* interstitial H near the interface of pseudomorphic Si0.75Ge0.25 on Si(001), 1.3 Å into the Si from interface 1, bonded to 2 Si at charge +1, bonded to 1 Si at charge -1: TASK (remark: one site in one model; shallow levels aren't counted) thermodynamically stable charge state for E<sub>F</sub> at the Si<sub>0.75</sub>Ge<sub>0.25</sub> valence band maximum 1 e, stable charge q at the Si<sub>0.75</sub>Ge<sub>0.25</sub> conduction-band edge Fermi level position -1 e
* N dangling bond (backed by two Si) near the interface of nitrided SiO2 on Si0.75Ge0.25(110) strained to Si, 0.2 angstroms inside the Si<sub>0.75</sub>Ge<sub>0.25</sub> from interface 2: TASK (remark: one site in one model; shallow levels aren't counted; the defect moves or rebonds away from this site) thermodynamically stable charge state for E<sub>F</sub> at the Si<sub>0.75</sub>Ge<sub>0.25</sub> valence band maximum 1 e, stable charge q at the Si<sub>0.75</sub>Ge<sub>0.25</sub> conduction-band edge Fermi level position 0.00 e
* interstitial H defect in the near-interface region of a HfO<sub>2</sub>/SiO<sub>2</sub>/Si<sub>0.75</sub>Ge<sub>0.25</sub>(001) stack with the Si<sub>0.75</sub>Ge<sub>0.25</sub> strained to match Si, 1.6 Å into the amorphous SiO2 from interface 1, the upper (001) face of Si0.75Ge0.25 against SiO2, bonded to 1 O at charge +1, bonded to 1 Si at charge -1: HISS (remark: one site in one model; shallow levels aren't counted; a lower state of another sort isn't counted; its depth differs with its charge) thermodynamically stable charge state for E<sub>F</sub> at the Si<sub>0.75</sub>Ge<sub>0.25</sub> valence band maximum 1 e, stable charge q at the Si<sub>0.75</sub>Ge<sub>0.25</sub> conduction-band edge Fermi level position -1 e